r2SCAN gives RhPt5Ge2 (Cm, #8) a density of 16.85 g/cm³, a cohesive energy of 5.53 eV/atom and a states at Fermi level of 0.686 per eV per atom.
r2SCAN predicts that Ni6RuPt5 (P4/mmm, #123) has a density of 15.32 g/cm³, an energy above competing phases of 42 meV/atom, a cohesive energy of 5.29 eV/atom and a states at Fermi level of 0.97 per eV per atom.